Calculated properties

compound, symmetry, functional, remark, formation energy [eV per atom]
orthorhombic Sr3TaN3, "Cmcm, no. 63", PBEsol, -, -1.0
orthorhombic Cu2ZnGeSTe3, "Aem2, no. 39", optPBE-vdW, doubtful: it includes the strain energy of another functional's geometry, -0.2
ZnInGaSe2Te2, C2, HSE06, doubtful: it includes the strain energy of another functional's geometry, -0.6
rhombohedral BiPTe3, "R3m, no. 160", RPA@r2SCAN, -, 0.0
Nb2W4C3N3, P3m1, PET-OMat-S (machine-learned potential), -, -0.4
tetragonal Ta2Cu3, "I4/mmm, no. 139", r2SCAN, -, 0.1
hexagonal TaW3Se6Te2, "P-6m2, no. 187", r2SCAN+D3(BJ), -, -0.5
orthorhombic LaPd3Ge, "Imma, no. 74", PET-OMat-S (machine-learned potential), -, -0.7